Calculated properties

Formula, System, Functional, Result
an isolated pair of neutral He and Zn atoms, "lowest electronic state found, spin-unrestricted", scalar-relativistic r2SCAN, expectation value of S² (0.6 Å apart) 0.00; expectation value of S² (0.7 Å apart) 0.00; expectation value of S² (0.8 Å apart) 0.00; expectation value of S² (0.9 Å apart) 0.00; expectation value of S² (1 Å apart) 0.00; expectation value of S² (1.1 Å apart) 0.00
isolated Mn⁰–Zn⁰ atom pair, "lowest electronic state found, spin-unrestricted", scalar-relativistic r2SCAN, expectation value of S² (2 Å apart) 9.03; expectation value of S² (2.2 Å apart) 9.07; expectation value of S² (2.4 Å apart) 8.79; expectation value of S² (2.6 Å apart) 8.78; expectation value of S² (2.8 Å apart) 8.79
isolated He⁰–Ta⁰ atom pair, "lowest electronic state found, spin-unrestricted", scalar-relativistic r2SCAN, expectation value of S² (2.4 Å apart) 3.80; expectation value of S² (2.6 Å apart) 3.80; expectation value of S² (2.8 Å apart) 3.80; expectation value of S² (3 Å apart) 3.79; expectation value of S² (3.25 Å apart) 3.78
isolated O⁰–Ga⁰ atom pair, "lowest electronic state found, spin-unrestricted", scalar-relativistic r2SCAN, expectation value of S² (0.4 Å apart) 0.75; expectation value of S² (0.45 Å apart) 0.75; expectation value of S² (0.5 Å apart) 0.75; expectation value of S² (0.6 Å apart) 0.75; expectation value of S² (0.7 Å apart) 0.75; expectation value of S² (0.8 Å apart) 0.75
isolated Mg⁰–Zn⁰ atom pair, "lowest electronic state found, spin-unrestricted", scalar-relativistic r2SCAN, expectation value of S² (1.8 Å apart) 0.00; expectation value of S² (2 Å apart) 0.00; expectation value of S² (2.2 Å apart) 0.00; expectation value of S² (2.4 Å apart) 0.00; expectation value of S² (2.6 Å apart) 0.00; expectation value of S² (2.8 Å apart) 0.00
isolated C⁰–Ge⁰ atom pair, "lowest electronic state found, spin-unrestricted", scalar-relativistic r2SCAN, expectation value of S² (0.9 Å apart) 0.00; expectation value of S² (1 Å apart) 0.00; expectation value of S² (1.1 Å apart) 0.00; expectation value of S² (1.2 Å apart) 0.00; expectation value of S² (1.3 Å apart) 0.00; expectation value of S² (1.4 Å apart) 0.05
isolated Ar⁰–Sn⁰ atom pair, "lowest electronic state found, spin-unrestricted", scalar-relativistic r2SCAN, expectation value of S² (1.2 Å apart) 2.01; expectation value of S² (1.3 Å apart) 2.01; expectation value of S² (1.4 Å apart) 2.01; expectation value of S² (1.5 Å apart) 2.01; expectation value of S² (1.6 Å apart) 2.01; expectation value of S² (1.8 Å apart) 2.01
an isolated pair of neutral Zn and Hg atoms, "lowest electronic state found, spin-unrestricted", scalar-relativistic r2SCAN, expectation value of S² (0.8 Å apart) 2.01; expectation value of S² (0.9 Å apart) 2.01; expectation value of S² (1 Å apart) 2.01; expectation value of S² (1.1 Å apart) 2.03; expectation value of S² (1.2 Å apart) 2.01; expectation value of S² (1.3 Å apart) 2.01
isolated As⁰–As⁰ atom pair, "lowest electronic state found, spin-unrestricted", scalar-relativistic r2SCAN, expectation value of S² (2 Å apart) 0.00
isolated Na⁰–Pt⁰ atom pair, "lowest electronic state found, spin-unrestricted", scalar-relativistic r2SCAN, expectation value of S² (0.6 Å apart) 0.76; expectation value of S² (0.7 Å apart) 8.75; expectation value of S² (0.8 Å apart) 1.14; expectation value of S² (0.9 Å apart) 0.76; expectation value of S² (1 Å apart) 0.75; expectation value of S² (1.1 Å apart) 0.75
isolated Ar⁰–Ca⁰ atom pair, "lowest electronic state found, spin-unrestricted", scalar-relativistic r2SCAN, expectation value of S² (0.2 Å apart) 2.25; expectation value of S² (0.25 Å apart) 2.00; expectation value of S² (0.3 Å apart) 2.00; expectation value of S² (0.35 Å apart) 0.00; expectation value of S² (0.4 Å apart) 0.00; expectation value of S² (0.45 Å apart) 0.00
isolated Ar⁰–As⁰ atom pair, "lowest electronic state found, spin-unrestricted", scalar-relativistic r2SCAN, expectation value of S² (0.2 Å apart) 3.75; expectation value of S² (0.25 Å apart) 3.75; expectation value of S² (0.3 Å apart) 3.75; expectation value of S² (0.35 Å apart) 0.75; expectation value of S² (0.4 Å apart) 3.76; expectation value of S² (0.45 Å apart) 3.76
an isolated pair of neutral Zr and Ta atoms, "lowest electronic state found, spin-unrestricted", scalar-relativistic r2SCAN, expectation value of S² (0.8 Å apart) 0.75; expectation value of S² (0.9 Å apart) 0.75; expectation value of S² (1 Å apart) 0.75; expectation value of S² (1.1 Å apart) 0.75; expectation value of S² (1.2 Å apart) 0.75; expectation value of S² (1.3 Å apart) 0.75
isolated Ca⁰–Tc⁰ atom pair, "lowest electronic state found, spin-unrestricted", scalar-relativistic r2SCAN, expectation value of S² (1.2 Å apart) 0.75; expectation value of S² (1.3 Å apart) 0.75; expectation value of S² (1.4 Å apart) 0.75; expectation value of S² (1.5 Å apart) 0.75; expectation value of S² (1.6 Å apart) 0.76; expectation value of S² (1.8 Å apart) 3.82
an isolated pair of neutral B and Cl atoms, "lowest electronic state found, spin-unrestricted", scalar-relativistic r2SCAN, expectation value of S² (0.3 Å apart) 2.00; expectation value of S² (0.35 Å apart) 2.00; expectation value of S² (0.4 Å apart) 2.00; expectation value of S² (0.45 Å apart) 2.00; expectation value of S² (0.5 Å apart) 2.00; expectation value of S² (0.6 Å apart) 2.01
an isolated pair of neutral Ar and Hg atoms, "lowest electronic state found, spin-unrestricted", scalar-relativistic r2SCAN, expectation value of S² (3.5 Å apart) 0.00
an isolated pair of neutral Pd and Sb atoms, "lowest electronic state found, spin-unrestricted", scalar-relativistic r2SCAN, expectation value of S² (0.35 Å apart) 3.77; expectation value of S² (0.4 Å apart) 3.76; expectation value of S² (0.45 Å apart) 0.77; expectation value of S² (0.5 Å apart) 1.75; expectation value of S² (0.6 Å apart) 0.76; expectation value of S² (0.7 Å apart) 1.02
isolated Si⁰–Ga⁰ atom pair, "lowest electronic state found, spin-unrestricted", scalar-relativistic r2SCAN, expectation value of S² (0.5 Å apart) 0.76; expectation value of S² (0.6 Å apart) 0.76; expectation value of S² (0.7 Å apart) 0.76; expectation value of S² (0.8 Å apart) 0.76; expectation value of S² (0.9 Å apart) 0.76; expectation value of S² (1 Å apart) 0.76
isolated Ne⁰–V⁰ atom pair, "lowest electronic state found, spin-unrestricted", scalar-relativistic r2SCAN, expectation value of S² (0.4 Å apart) 0.76; expectation value of S² (0.45 Å apart) 0.75; expectation value of S² (0.5 Å apart) 0.75; expectation value of S² (0.6 Å apart) 0.75; expectation value of S² (0.7 Å apart) 0.75; expectation value of S² (0.8 Å apart) 0.77
isolated Cs⁰–Ta⁰ atom pair, "lowest electronic state found, spin-unrestricted", scalar-relativistic r2SCAN, expectation value of S² (2.6 Å apart) 6.04; expectation value of S² (2.8 Å apart) 6.05
isolated H⁰–Ar⁰ atom pair, "lowest electronic state found, spin-unrestricted", scalar-relativistic r2SCAN, expectation value of S² (0.05 Å apart) 0.75; expectation value of S² (0.07 Å apart) 0.75; expectation value of S² (0.1 Å apart) 0.75; expectation value of S² (0.125 Å apart) 0.75; expectation value of S² (0.15 Å apart) 0.75; expectation value of S² (0.2 Å apart) 0.75
isolated Hg⁰–Pb⁰ atom pair, "lowest electronic state found, spin-unrestricted", scalar-relativistic r2SCAN, expectation value of S² (2.8 Å apart) 2.01
isolated S⁰–Ti⁰ atom pair, "lowest electronic state found, spin-unrestricted", scalar-relativistic r2SCAN, expectation value of S² (0.45 Å apart) 0.00; expectation value of S² (0.5 Å apart) 1.09; expectation value of S² (0.6 Å apart) 6.01; expectation value of S² (0.7 Å apart) 1.59; expectation value of S² (0.8 Å apart) 6.01; expectation value of S² (0.9 Å apart) 6.00
isolated Ne⁰–Br⁰ atom pair, "lowest electronic state found, spin-unrestricted", scalar-relativistic r2SCAN, expectation value of S² (1 Å apart) 0.75; expectation value of S² (1.1 Å apart) 0.75; expectation value of S² (1.2 Å apart) 0.75; expectation value of S² (1.3 Å apart) 0.75; expectation value of S² (1.4 Å apart) 0.75; expectation value of S² (1.5 Å apart) 0.75